Task: estimate the B2GP-PLYP-D3(BJ)//ωB97X-D3(BJ) result for the gas-phase dissociative ionization e⁻ + HfCl2(OH) → HfCl(OH)⁺ + Cl + 2 e⁻ (remark: not checked against measurements).
Answer: thermochemical threshold energy at 0 K 12.19 eV

Q: What does PBE0-D3(BJ)//ωB97X-D3(BJ) give for the gas-phase dissociative ionization e⁻ + MgF(OH) → Mg(OH) + F⁺ + 2 e⁻ (remark: not checked against measurements)?
A: The thermochemical threshold energy at 0 K is 23.21 eV.

Task: estimate the PBE0-D3(BJ)//ωB97X-D3(BJ) result for the gas-phase dissociative ionization e⁻ + AlMe(NHMe) → AlMe + NHMe⁺ (rearranged) + 2 e⁻ (remark: not checked against measurements).
Answer: thermochemical threshold energy at 0 K 8.78 eV

Q: What does PBE0-D3(BJ)//ωB97X-D3(BJ) give for the gas-phase ion-pair formation e⁻ + PHMe → PH⁻ + CH3⁺ + e⁻ (remark: not checked against measurements)?
A: The thermochemical threshold energy at 0 K is 11.90 eV.

Q: What does PBE0-D3(BJ)//ωB97X-D3(BJ) give for the MoH₂ + Cl⁺ + 2e⁻ channel in the electron ionization of gas-phase MoH₂Cl (remark: not checked against measurements)?
A: The thermochemical threshold energy at 0 K is 16.88 eV.

Q: What does CCSD(T)//ωB97X-D3(BJ) give for the gas-phase dissociative ionization e⁻ + BMe(NEtMe) → BMe⁺ + NEtMe + 2 e⁻ (remark: not checked against measurements)?
A: The thermochemical threshold energy at 0 K is 12.90 eV.

Task: estimate the PBE0-D3(BJ)//ωB97X-D3(BJ) result for the dissociative attachment process e + IrOBr₃ → Br⁻ + IrOBr₂ in the gas phase (remark: not checked against measurements).
Answer: thermochemical threshold energy at 0 K -1.47 eV

Task: estimate the r2SCAN-D4//ωB97X-D3(BJ) result for the gas-phase dissociative ionization e⁻ + BH2(iPr) → BH2 + iPr⁺ + 2 e⁻ (remark: not checked against measurements).
Answer: thermochemical threshold energy at 0 K 11.24 eV

Task: estimate the ωB97M-V//ωB97X-D3(BJ) result for the gas-phase dissociative ionization e⁻ + IrMeCl3 → IrCl3⁺ + CH3 + 2 e⁻ (remark: not checked against measurements; a ground state's spin is unsure).
Answer: thermochemical threshold energy at 0 K 11.82 eV

Q: What does B2GP-PLYP-D3(BJ)//ωB97X-D3(BJ) give for the Ta(O)H + O⁺ + 2e⁻ channel in the electron ionization of gas-phase TaO₂H (remark: not checked against measurements; a ground state's spin is unsure)?
A: The thermochemical threshold energy at 0 K is 21.04 eV.

Q: What does PBE0-D3(BJ)//ωB97X-D3(BJ) give for the gas-phase dissociative ionization e⁻ + AlH2(NEtMe2) → AlH2 + NEtMe2⁺ + 2 e⁻ (remark: not checked against measurements)?
A: The thermochemical threshold energy at 0 K is 8.62 eV.

Q: What does CCSD(T)//ωB97X-D3(BJ) give for the F⁻ + RuH⁺ ion-pair channel of gas-phase RuHF under electron impact (remark: not checked against measurements; a ground state's spin is unsure)?
A: The thermochemical threshold energy at 0 K is 9.31 eV.

Q: What does PBE0-D3(BJ)//ωB97X-D3(BJ) give for the gas-phase dissociative electron attachment e⁻ + Al(NMe2)2 → Al(NMe2) + NMe2⁻ (remark: not checked against measurements)?
A: The thermochemical threshold energy at 0 K is 1.57 eV.

Q: What does ωB97M-V//ωB97X-D3(BJ) give for the gas-phase dissociative electron attachment e⁻ + Ta(allyl)Cl4 → TaCl4 + allyl⁻ (remark: not checked against measurements)?
A: The thermochemical threshold energy at 0 K is 1.36 eV.

Q: What does B2GP-PLYP-D3(BJ)//ωB97X-D3(BJ) give for the gas-phase dissociative ionization e⁻ + Ru(CO)3(py) → Ru(CO)2(py) + CO⁺ + 2 e⁻ (py: pyridine) (remark: not checked against measurements)?
A: The thermochemical threshold energy at 0 K is 15.79 eV.

Q: What does PBE0-D3(BJ)//ωB97X-D3(BJ) give for the electron-impact fragmentation of Sn(NH₂)₄ gas into the positive ion Sn(NH₂)₃⁺ and the negative ion NH₂⁻ (remark: not checked against measurements; a structure keeps a stray imaginary mode)?
A: The thermochemical threshold energy at 0 K is 9.04 eV.